| Compound | Symmetry | System | Method | Remark | N(E) within ~0.4 eV of E_F [states/eV per atom] |
|---|---|---|---|---|---|
| Ti5Al2C2N | R-3m, No. 166 | Hf_Ti defect (next to 3 C), 1 of 20 replaced | r2SCAN meta-GGA | - | 0.371 |
| In6N2P3Sb | Pm, No. 6 | neutral v_N defect (site 1 of 2), simulation box of 24 atoms | r2SCAN meta-GGA | - | 0.157 |
| CrRh | P4/mmm, No. 123 | Co_Rh defect, 1 of 16 replaced | MS-PBEl | - | 0.918 |
| SrRh2As2 | I4/mmm | - | DFT (PBEsol) | - | 0.688 |
| 1T-NbS2 | P-3m1, No. 164 | Au_Nb defect, 1 of 9 replaced | DFT-LDA | - | 0.499 |
| Mo2AlC | R3m, No. 160 | - | optB88-vdW | - | 0.602 |
| Nb2VMo | F-43m | - | r2SCAN+SOC | - | 1.172 |
| La3Pt4Zn4 | C2/m, No. 12 | - | DFT (PBEsol) | - | 0.522 |
| Ru3Ni | P-6m2, No. 187 | - | r2SCAN+rVV10 | - | 0.984 |
| CaCoNiSi2 | I-4m2 | neutral Ni-on-Si antisite, 25-atom cell | r2SCAN+rVV10 | - | 0.609 |
| Nb14WPt | Cmmm | - | r2SCAN meta-GGA | - | 0.994 |
| Ca9In3N2 | P-3m1 | neutral In vacancy (site 2 of 2), 28-atom cell | v2-sregTM | doubtful: the average over energy may be far from the value at the Fermi level itself, and can even change the other way | 0.665 |
| SnSi5CGe5 | Cm, No. 8 | neutral v_Si defect (site 4 of 5), simulation box of 36 atoms | DFT-LDA | - | 0.204 |
| LuCuAl | P31m, No. 157 | neutral Al_Cu defect (6-fold site), simulation box of 27 atoms | r2SCAN meta-GGA | - | 0.390 |
| Y2GaSnGe | P21/m, No. 11 | - | DFT-LDA | - | 0.532 |
| Zr3Ta5C8 | C2/m, No. 12 | - | optPBE-vdW | - | 0.281 |